The V_H^0 defect in H2Lu [I4/mmm] (biaxial ε∥ = -2% on (001), 24 atoms/cell) was studied in DFT (PBEsol), where its density of states within about 0.4 eV of the Fermi level equals 0.232 states/eV per atom.
Within r2SCAN meta-GGA, O substituting for N in Ti2CN [R-3m] (25% O) is found to have a density of states within about 0.4 eV of the Fermi level of 0.334 states/eV per atom.
NbS3TeW [P3m1] was studied in vdW-DF-cx (remark: doubtful), where its density of states within about 0.4 eV of the Fermi level equals 0.475 states/eV per atom.
A sheet of MoReSe4 was studied in DFT-LDA, where its density of states within about 0.4 eV of the Fermi level equals 0.367 states/eV per atom.
Within DFT (PBEsol), CoNiSi4 [R-3m] is found to have a density of states within about 0.4 eV of the Fermi level of 0.190 states/eV per atom.
MoTe4W [P21/m] was studied in SCAN, where its density of states within about 0.4 eV of the Fermi level equals 0.282 states/eV per atom.
As2FeMnNa [Cmme] was studied in DFT-LDA, where its density of states within about 0.4 eV of the Fermi level equals 0.786 states/eV per atom, its spin polarisation near the Fermi level equals -39.72 % and its largest spin moment on one atom equals 1.587 μB.
Within DFT (PBEsol), LiO3Os [R-3c] is found to have a density of states within about 0.4 eV of the Fermi level of 0.542 states/eV per atom.
Bi3S2Sb3Se4 [P3m1] was studied in r²SCAN+D4, where its density of states within about 0.4 eV of the Fermi level equals 0.151 states/eV per atom.
Within DFT (PBEsol), the Hf_Zn defect in beta-brass (CuZn) (substituted fraction x = 1/16) is found to have a density of states within about 0.4 eV of the Fermi level of 0.334 states/eV per atom.
Within DFT (PBE), Co2Si6V [P-3m1] is found to have a density of states within about 0.4 eV of the Fermi level of 0.427 states/eV per atom.
Within DFT (PBE), the N_O defect in calcite-type CFeO3 (doped with 16.7% nitrogen) (remark: doubtful) is found to have a density of states within about 0.4 eV of the Fermi level of 0.551 states/eV per atom and a spin polarisation near the Fermi level of -62.39 %.
Within DFT (PBE), the Ni_Al defect in AlCo2Si2 [P-3m1] (substituted fraction x = 1/6) is found to have a density of states within about 0.4 eV of the Fermi level of 0.436 states/eV per atom.
Within DFT (PBEsol), a vanadium dopant on a niobium site in N3NbTi2 [I4/mmm] (substituted fraction x = 1/5) is found to have a density of states within about 0.4 eV of the Fermi level of 0.440 states/eV per atom.
AlGaNSb [P2221] was studied in r2SCAN meta-GGA, where its density of states within about 0.4 eV of the Fermi level equals 0.372 states/eV per atom and its highest zone-centre vibration of the computed cell equals 639.3 cm⁻¹.
Within DFT (PBE), GeMoSi [Cmcm] is found to have a density of states within about 0.4 eV of the Fermi level of 0.194 states/eV per atom.
Within DFT (PBE), the Ta_Zr defect (site 3 of 4) in HfN2Zr [P3m1] (doped with 25% tantalum) is found to have a density of states within about 0.4 eV of the Fermi level of 0.265 states/eV per atom.
shandite-type Ni3S2Sn2 was studied in r2SCAN meta-GGA (remark: doubtful), where its density of states within about 0.4 eV of the Fermi level equals 0.429 states/eV per atom.
Mo3N4Ta3 [P4mm] was studied in r2SCAN meta-GGA, where its density of states within about 0.4 eV of the Fermi level equals 0.306 states/eV per atom.
Within DFT (PBE), the V_Ta^0 defect in C3NbTa2 [Immm] (cell size N_atoms = 30) is found to have a density of states within about 0.4 eV of the Fermi level of 0.272 states/eV per atom.
Within DFT (PBE), Cu4Ti3W [I4mm] is found to have a density of states within about 0.4 eV of the Fermi level of 0.712 states/eV per atom and an energy of mixing from TiCu and WCu in the P4/nmm structure of -1.496 meV/atom.
A sheet of TiWTe3S was studied in r2SCAN meta-GGA, where its density of states within about 0.4 eV of the Fermi level equals 0.457 states/eV per atom.
C14 Be2V [P63/mmc] was studied in DFT (PBEsol) (remark: doubtful), where its density of states within about 0.4 eV of the Fermi level equals 0.691 states/eV per atom.
The V_C^0 defect (site 2 of 3) in C5Ta4Zr [R-3m] (cell size N_atoms = 40) was studied in r²SCAN+SOC, where its density of states within about 0.4 eV of the Fermi level equals 0.305 states/eV per atom.
N substituting for S (next to 2 Nb and 1 Ti) in TiNbS4 [Cmmm] (1 in 16) was studied in DFT (PBEsol), where its density of states within about 0.4 eV of the Fermi level equals 0.390 states/eV per atom.
Within DFT (PBEsol), GeSiSn [P3m1] is found to have a density of states within about 0.4 eV of the Fermi level of 0.110 states/eV per atom.
The V_Ga^0 defect in GaIn2Sb3 [P3m1] (cell size N_atoms = 24) was studied in DFT (PBEsol) (remark: doubtful), where its density of states within about 0.4 eV of the Fermi level equals 0.331 states/eV per atom.
Bi3Pt2Sb [R-3] was studied in DFT (PBE), where its density of states within about 0.4 eV of the Fermi level equals 0.319 states/eV per atom.
Within DFT (PBE), the As_Ge defect (site 1 of 5) in CGe5Si6 [P3m1] (substituted fraction x = 1/15) is found to have a density of states within about 0.4 eV of the Fermi level of 0.112 states/eV per atom.
Within DFT (PBE), the Ge_Si defect (site 5 of 6) in HfSi2Ti [Cm] (doped with 6.25% germanium) is found to have a density of states within about 0.4 eV of the Fermi level of 0.349 states/eV per atom.
Within r2SCAN meta-GGA, InLi4Na2Sb [R-3m] is found to have a density of states within about 0.4 eV of the Fermi level of 0.313 states/eV per atom.
Within revPBE, Ta3Pb [Pm-3n] (remark: doubtful) is found to have a density of states within about 0.4 eV of the Fermi level of 0.875 states/eV per atom.